Compound; Space group; Case; Functional; Remark; Result
Cr₅Ir (110) surface; P4/mmm; film thickness 4.0 Å; r2SCAN; doubtful; net moment 0.4 μB/atom
GaAl₃PSb₃; Amm2; -; r2SCAN; -; "lattice constant a 4.230 Å; lattice constant b 8.484 Å; lattice constant c 11.97 Å"
Cu₂HfS₃ (100) surface; P2₁/m; film thickness 12.1 Å; SOGGA; -; calculated band gap 0.5 eV
Mn8P2Sb5As; Cm; -; MACE-MPA-0 (machine-learned potential); doubtful; volume 18 Å³/atom
CaTlInPbBr₆; R3; -; mBEEF; -; energy of formation -1.4 eV/atom
AlGaSbAs; Cmmm; -; PET-OMAD-S (machine-learned potential); -; bulk modulus 51 GPa
2Ha-TaSe₂; -; arsenic incorporated on the tantalum sublattice (As_Ta), 1 of 8 replaced; rVV10; -; "lattice constant a 3.529 Å; lattice constant c 13.06 Å; mean distance from the doped site to its 6 nearest neighbours 2.729 Å; change in volume per atom 1.667 %"
FePt4Ni3; I4/mmm; (100) surface, 7.6 Å film; r2SCAN; -; "mean distance to the nearest neighbour 2.575 Å; distance between the film's outermost nuclei 5.729 Å; shortest distance between two atoms 2.550 Å"